Task: estimate the HSE06 at r2SCAN's lattice result for S$_{O}$–N$_{O}$ in low quartz (silica) (charge 0, C1 symmetry, atom: the defect's N, with 2 Si as neighbours).
Answer: single-atom (Einstein) wavenumber (stiffest axis, with all other atoms held) 1011 cm-1

Q: What does PBEsol at r2SCAN's lattice give for Ge on Si's site next to O on N's site in beta-Si3N4 [P63/m] (charge -1, Cs symmetry, atom: the defect's O, with 2 Si as neighbours)?
A: The single-atom (Einstein) wavenumber (stiffest axis, with all other atoms held) is 876 cm-1.

Task: estimate the r2SCAN result for C on Si's site next to O on C's site in 4H-SiC [P63mc] (4H polytype, charge +2, Cs symmetry, atom: the defect's C, with 3 C as neighbours).
Answer: single-atom (Einstein) wavenumber (stiffest axis, with all other atoms held) 839 cm-1, single-atom (Einstein) wavenumber (middle axis, with all other atoms held) 835 cm-1 and single-atom (Einstein) wavenumber (softest axis, with all other atoms held) 702 cm-1

Task: estimate the HSE06 at r2SCAN's lattice result for Si$_{i}$–Bi$_{Si}$ in diamond cubic silicon (charge 0, Cs symmetry, atom: the defect's Si, with 4 Si and 1 Bi as neighbours) (remark: further local modes may be missing).
Answer: single-atom (Einstein) wavenumber (stiffest axis, with all other atoms held, 64-site cell, one k-point) 382 cm-1

Task: estimate the r2SCAN result for N$_{O}$–Ba$_{Hf}$ in monoclinic hafnium oxide (charge +3, at a 3-fold site of O, C1 symmetry, atom: the defect's N, with 2 O, 2 Hf and 1 Ba as neighbours).
Answer: single-atom (Einstein) wavenumber (stiffest axis, with all other atoms held) 1102 cm-1, single-atom (Einstein) wavenumber (middle axis, with all other atoms held) 935 cm-1 and single-atom (Einstein) wavenumber (softest axis, with all other atoms held) 437 cm-1